Crystal & Symmetry & System & Theory & Remark & Energy relative to the P213 structure [meV/atom] \\
\hline
PtMg & R-3m & - & PET-OMat-S (machine-learned potential) & - & 138.4 \\
CsCl-type FeSi & - & - & PBE & - & 24.98 \\
CoSi & P63/mmc & relaxed from the NiAs structure type & PW91 & doubtful: it includes the strain energy of another functional's geometry & 211.0 \\
α-quartz SiO2 & P3221 & - & PET-OMAD-S+D3(BJ) (machine-learned potential) & - & -20.58 \\
NiSi & P63/mmc & - & PBE & doubtful & 1.73 \\
RuSi & F-43m & - & LDA & - & 1062 \\